Computed values

Compound & Space group & Case & Functional & Remark & Result \\
\hline
RhNi$_{2}$Al$_{3}$ intermetallic & P$\bar{3}$m1 & - & HSE & - & density of states within about 0.2 eV of the Fermi level 0.417 states/eV per atom \\
rhombohedral LaAlO3 & R-3c & - & r2SCAN+D3(BJ) & - & highest zone-centre vibration of the computed cell 779.2 cm⁻¹ \\
barium titanium sulfide (Ba$_{3}$Ti$_{2}$S$_{6}$) & I4/mmm & -0.5% biaxial strain in the (001) plane & rev-vdW-DF2 & - & net moment 0.0 μB per atom \\
Ru$_{2}$Ag intermetallic & R32 & - & HSE & - & density of states within about 0.2 eV of the Fermi level 0.861 states/eV per atom \\
AgScGeS$_{4}$ & I$\bar{4}$ & - & LDA & doubtful: it relaxed to a cell whose proportions differ from the given one's by over 8% & energy of formation -0.9 eV per atom \\
CdAl$_{4}$As$_{4}$Se & R3m & on the lattice of CdAl4As4S & HSE & - & computed band gap 2.2 eV \\
Ga2S3 & R-3c & on the lattice of Sc2S3 & r²SCAN & - & density of states within about 0.2 eV of the Fermi level 0.115 states/eV per atom \\
calcium lanthanum zirconium oxide (CaLa$_{2}$ZrO$_{6}$) & R3 & - & r²SCAN & - & static permittivity 21 \\
Pb3CdSn2Se6 & Amm2 & - & WC & - & energy of formation -0.5 eV per atom \\
TaSi2C3 & P3m1 & - & LDA & - & volume 11 Å³ per atom \\
chalcopyrite copper gallium selenide & - & - & PET-OMat-S (machine-learned potential) & - & mean lattice thermal conductivity at 300 K 6.045 W/(m K); lattice thermal conductivity across the c axis at 300 K 5.924 W/(m K); lattice thermal conductivity along the c axis at 300 K 6.286 W/(m K); mean lattice thermal conductivity at 300 K with a single isotope of each element 6.097 W/(m K) \\
AlB$_{4}$N$_{5}$ & R3m & - & r²SCAN & - & volume 7 Å³ per atom \\